ULiK2Se4 [P2/m] | r²SCAN+rVV10 | zz component of the Li electric-field-gradient tensor in its principal axis system: 0.02 ×10²¹ V/m² | asymmetry parameter η of the Li EFG tensor: 0.49 | abs(CQ) for Li: 0.020 MHz | maximum lithium nuclear quadrupole resonance (NQR) frequency: 0.010 MHz
Zn2La2Ge [C2/m] | r2SCAN meta-GGA | zz component of the Ge electric-field-gradient tensor in its principal axis system: -4.81 ×10²¹ V/m² | asymmetry parameter η of the Ge EFG tensor: 0.13 | abs(CQ) for Ge: 22.8 MHz | maximum germanium nuclear quadrupole resonance (NQR) frequency: 3.80 MHz
Rh3WMg2 [P4/mmm] | r2SCAN meta-GGA | zz component of the Mg electric-field-gradient tensor in its principal axis system: 0.01 ×10²¹ V/m² | zz component of the W electric-field-gradient tensor in its principal axis system: 3.96 ×10²¹ V/m² | asymmetry parameter η of the W EFG tensor: 0.00
Pd5MgYAs2 [P4/mmm] | r2SCAN meta-GGA | zz component of the Y electric-field-gradient tensor in its principal axis system: -3.67 ×10²¹ V/m² | asymmetry parameter η of the Y EFG tensor: 0.00 | zz component of the Mg electric-field-gradient tensor in its principal axis system: 0.08 ×10²¹ V/m² | asymmetry parameter η of the Mg EFG tensor: 0.00 | abs(CQ) for Mg: 0.399 MHz | maximum magnesium nuclear quadrupole resonance (NQR) frequency: 0.120 MHz
La6GeAs3Cl2 [C2/m] | r²SCAN+rVV10 | zz component of the Ge electric-field-gradient tensor in its principal axis system: -2.08 ×10²¹ V/m² | asymmetry parameter η of the Ge EFG tensor: 0.24 | abs(CQ) for Ge: 9.85 MHz | maximum germanium nuclear quadrupole resonance (NQR) frequency: 1.63 MHz | zz component of the Cl electric-field-gradient tensor in its principal axis system: -0.28 ×10²¹ V/m² | asymmetry parameter η of the Cl EFG tensor: 0.10
MnTl2Br3F [Immm] | r²SCAN+U+rVV10 | zz component of the Tl electric-field-gradient tensor in its principal axis system: 2.33 ×10²¹ V/m² | asymmetry parameter η of the Tl EFG tensor: 0.41 | zz component of the Mn electric-field-gradient tensor in its principal axis system: -6.78 ×10²¹ V/m² | asymmetry parameter η of the Mn EFG tensor: 0.13 | abs(CQ) for Mn: 54.1 MHz | maximum manganese nuclear quadrupole resonance (NQR) frequency: 16.2 MHz
RhNi8La3 [R-3m] | r2SCAN meta-GGA | zz component of the Rh electric-field-gradient tensor in its principal axis system: -14.2 ×10²¹ V/m² | asymmetry parameter η of the Rh EFG tensor: 0.00
ZnCu5Pt2 [Pbam] | r2SCAN meta-GGA | zz component of the Zn electric-field-gradient tensor in its principal axis system: 5.28 ×10²¹ V/m² | asymmetry parameter η of the Zn EFG tensor: 0.01 | abs(CQ) for Zn: 15.6 MHz | maximum zinc nuclear quadrupole resonance (NQR) frequency: 4.67 MHz